Simulation summary

Calculations on beta-Cd₃TeO₆ with r²SCAN shifted to the HSE06 gap yield a computed absorption onset energy minus bandgap of 0.91 eV, an absorption threshold for vertical transitions at α = 10 μm⁻¹ of 4.07 eV, a direct optical absorption coefficient α at λ = 589 nm of 0.00 per μm and a photovoltaic efficiency limit of a 0.5 μm film from direct optical transitions of 3.7 %.
With r²SCAN+rVV10 shifted to the HSE06 gap, we obtain for K3OBr (P4/mbm) a computed absorption onset energy minus bandgap of 0.03 eV, an absorption threshold for vertical transitions at α = 10 μm⁻¹ of 5.32 eV, a direct optical absorption coefficient α at λ = 589 nm of 0.00 per μm and a photovoltaic efficiency limit of a 0.5 μm film from direct optical transitions of 16.1 %.
Calculations on Cm₂Br₅ (P2₁/m) with r²SCAN+rVV10 shifted to the HSE06 gap yield a computed absorption onset energy minus bandgap of 0.58 eV, an absorption threshold for vertical transitions at α = 10 μm⁻¹ of 2.30 eV, a direct optical absorption coefficient α at λ = 589 nm of 8.9 per μm and a photovoltaic efficiency limit of a 0.5 μm film from direct optical transitions of 21.6 %.
With r²SCAN shifted to the HSE06 gap, we obtain for Na₃Ta₃WN₈ (R-3m) a computed absorption onset energy minus bandgap of 0.18 eV, an absorption threshold for vertical transitions at α = 10 μm⁻¹ of 2.23 eV, a direct optical absorption coefficient α at λ = 589 nm of 2.2 per μm and a photovoltaic efficiency limit of a 0.5 μm film from direct optical transitions of 19.2 %.
Calculations on NaZn₂GaSe₄ (I-42m) with r²SCAN+rVV10 shifted to the HSE06 gap yield a computed absorption onset energy minus bandgap of 0.11 eV, an absorption threshold for vertical transitions at α = 10 μm⁻¹ of 3.59 eV, a direct optical absorption coefficient α at λ = 589 nm of 0.00 per μm and a photovoltaic efficiency limit of a 0.5 μm film from direct optical transitions of 11.8 %.
Calculations on CrGeS₃ (P2₁/m) with r²SCAN+rVV10 shifted to the HSE06 gap yield a computed absorption onset energy minus bandgap of 0.89 eV, an absorption threshold for vertical transitions at α = 10 μm⁻¹ of 1.57 eV, a direct optical absorption coefficient α at λ = 589 nm of 12 per μm and a photovoltaic efficiency limit of a 0.5 μm film from direct optical transitions of 5.4 %.
Calculations on Rb₂NpS₄ (I4/mmm) with r²SCAN+rVV10 shifted to the HSE06 gap yield a computed absorption onset energy minus bandgap of 0.24 eV, an absorption threshold for vertical transitions at α = 10 μm⁻¹ of 1.31 eV, a direct optical absorption coefficient α at λ = 589 nm of 19 per μm and a photovoltaic efficiency limit of a 0.5 μm film from direct optical transitions of 25.8 %.
With r²SCAN+rVV10 shifted to the HSE06 gap, we obtain for InGaTe3 (Cc) a computed absorption onset energy minus bandgap of 0.26 eV, an absorption threshold for vertical transitions at α = 10 μm⁻¹ of 2.09 eV, a direct optical absorption coefficient α at λ = 589 nm of 10 per μm and a photovoltaic efficiency limit of a 0.5 μm film from direct optical transitions of 26.2 %.
With r²SCAN shifted to the HSE06 gap, we obtain for Tl3OsF8 (P63mc) a computed absorption onset energy minus bandgap of 0.03 eV, an absorption threshold for vertical transitions at α = 10 μm⁻¹ of 1.81 eV, a direct optical absorption coefficient α at λ = 589 nm of 11 per μm and a photovoltaic efficiency limit of a 0.5 μm film from direct optical transitions of 27.3 %.
Calculations on BaYAuTe₂Se (Cmcm) with r²SCAN+rVV10 shifted to the HSE06 gap yield a computed absorption onset energy minus bandgap of 0.65 eV, an absorption threshold for vertical transitions at α = 10 μm⁻¹ of 2.65 eV, a direct optical absorption coefficient α at λ = 589 nm of 2.1 per μm and a photovoltaic efficiency limit of a 0.5 μm film from direct optical transitions of 15.6 %.
With r²SCAN+rVV10 shifted to the HSE06 gap, we obtain for Pb₅SeS₄ (I4/mmm) a computed absorption onset energy minus bandgap of 0.21 eV, an absorption threshold for vertical transitions at α = 10 μm⁻¹ of 1.92 eV, a direct optical absorption coefficient α at λ = 589 nm of 14 per μm and a photovoltaic efficiency limit of a 0.5 μm film from direct optical transitions of 21.2 %.
With r²SCAN shifted to the HSE06 gap, we obtain for BaIrO₅ (P-1) a computed absorption onset energy minus bandgap of 0.08 eV, an absorption threshold for vertical transitions at α = 10 μm⁻¹ of 1.65 eV and a photovoltaic efficiency limit of a 0.5 μm film from direct optical transitions of 29.5 %.
With r²SCAN+rVV10 shifted to the HSE06 gap, we obtain for Sr₆PtP₂N (P2₁/c) a computed absorption onset energy minus bandgap of 0.12 eV, an absorption threshold for vertical transitions at α = 10 μm⁻¹ of 0.98 eV, a direct optical absorption coefficient α at λ = 589 nm of 19 per μm and a photovoltaic efficiency limit of a 0.5 μm film from direct optical transitions of 6.8 %.
Calculations on Li₂CuF₆ (Pnnm) with r²SCAN shifted to the HSE06 gap yield a computed absorption onset energy minus bandgap of 0.08 eV, an absorption threshold for vertical transitions at α = 10 μm⁻¹ of 3.05 eV, a direct optical absorption coefficient α at λ = 589 nm of 0.00 per μm and a photovoltaic efficiency limit of a 0.5 μm film from direct optical transitions of 7.5 %.
Calculations on Ag₃Cd₂RuO₆ (C2/m) with r²SCAN shifted to the HSE06 gap yield a computed absorption onset energy minus bandgap of 0.06 eV, an absorption threshold for vertical transitions at α = 10 μm⁻¹ of 2.05 eV, a direct optical absorption coefficient α at λ = 589 nm of 14 per μm and a photovoltaic efficiency limit of a 0.5 μm film from direct optical transitions of 27.6 %.
With r²SCAN shifted to the HSE06 gap, we obtain for BiCuGe2O6 (C2/c) a computed absorption onset energy minus bandgap of 0.06 eV, an absorption threshold for vertical transitions at α = 10 μm⁻¹ of 3.78 eV, a direct optical absorption coefficient α at λ = 589 nm of 0.00 per μm and a photovoltaic efficiency limit of a 0.5 μm film from direct optical transitions of 7.7 %.
With r²SCAN+rVV10 shifted to the HSE06 gap, we obtain for SrCaZnAs₂ (Cmc2₁) a computed absorption onset energy minus bandgap of 0.20 eV, an absorption threshold for vertical transitions at α = 10 μm⁻¹ of 2.55 eV, a direct optical absorption coefficient α at λ = 589 nm of 3.6 per μm and a photovoltaic efficiency limit of a 0.5 μm film from direct optical transitions of 26.0 %.
Calculations on K2LiP (Cmcm) with r²SCAN+rVV10 shifted to the HSE06 gap yield a computed absorption onset energy minus bandgap of 0.33 eV, an absorption threshold for vertical transitions at α = 10 μm⁻¹ of 2.63 eV, a direct optical absorption coefficient α at λ = 589 nm of 3.9 per μm and a photovoltaic efficiency limit of a 0.5 μm film from direct optical transitions of 19.4 %.
Calculations on Cs₂NbI₄F₂ (I4/mmm) with r²SCAN+rVV10 shifted to the HSE06 gap yield a computed absorption onset energy minus bandgap of 0.24 eV, an absorption threshold for vertical transitions at α = 10 μm⁻¹ of 2.99 eV, a direct optical absorption coefficient α at λ = 589 nm of 0.00 per μm and a photovoltaic efficiency limit of a 0.5 μm film from direct optical transitions of 1.9 %.
With r²SCAN shifted to the HSE06 gap + SOC, we obtain for BiCuSCl2 (Cmcm) a computed absorption onset energy minus bandgap of 0.17 eV, an absorption threshold for vertical transitions at α = 10 μm⁻¹ of 2.00 eV, a direct optical absorption coefficient α at λ = 589 nm of 14 per μm and a photovoltaic efficiency limit of a 0.5 μm film from direct optical transitions of 28.5 %.
With r²SCAN shifted to the HSE06 gap, we obtain for FrPd₂F₅ (Imma) a computed absorption onset energy minus bandgap of 0.13 eV, an absorption threshold for vertical transitions at α = 10 μm⁻¹ of 3.77 eV, a direct optical absorption coefficient α at λ = 589 nm of 0.00 per μm and a photovoltaic efficiency limit of a 0.5 μm film from direct optical transitions of 6.5 %.
Calculations on Fr3WH7 (Fmm2) with r²SCAN shifted to the HSE06 gap yield a computed absorption onset energy minus bandgap of 0.29 eV, an absorption threshold for vertical transitions at α = 10 μm⁻¹ of 4.31 eV, a direct optical absorption coefficient α at λ = 589 nm of 0.00 per μm and a photovoltaic efficiency limit of a 0.5 μm film from direct optical transitions of 5.9 %.
With r²SCAN shifted to the HSE06 gap + SOC, we obtain for Rb₄Cd₂PbSn (Amm2) a computed absorption onset energy minus bandgap of 0.29 eV, an absorption threshold for vertical transitions at α = 10 μm⁻¹ of 1.46 eV, a direct optical absorption coefficient α at λ = 589 nm of 58 per μm and a photovoltaic efficiency limit of a 0.5 μm film from direct optical transitions of 10.2 %.
With r²SCAN shifted to the HSE06 gap, we obtain for CuScOS (P4/nmm) a computed absorption onset energy minus bandgap of 0.04 eV, an absorption threshold for vertical transitions at α = 10 μm⁻¹ of 3.14 eV, a direct optical absorption coefficient α at λ = 589 nm of 0.00 per μm and a photovoltaic efficiency limit of a 0.5 μm film from direct optical transitions of 8.6 %.